Simulation summary

compound & system & theory & remark & result \\
\hline
amorphous oxide of In and Zn in the atomic ratio 5:1 & mean spectrum of 8 random O atoms, quenched sample no. 4, free of defects, convolved with a 1 eV broadening function, energies calibrated on the observed peak of ZnO & r2SCAN with a full core hole & not checked against measurements; a learned potential made the glass & oxygen K-edge photoabsorption cross section at peak 1 of 2 1.01 Mb; O K-edge XANES peak height (absolute cross section, 2nd of 2 peaks) 0.70 Mb \\
zircon (ZrSiO$_{4}$) & rhenium atom occupying a silicon lattice site & r2SCAN with HSE06 band edges & spin-orbit coupling matters here, and is left out; less sure for a partly filled d or f shell; the host's gap may be too narrow & (0/1-) CTL above the VBM 5.01 eV; (0/1-) CTL below the CBM 1.44 eV; (1-/3-) CTL above the VBM 5.44 eV; (1-/3-) CTL below the CBM 1.01 eV \\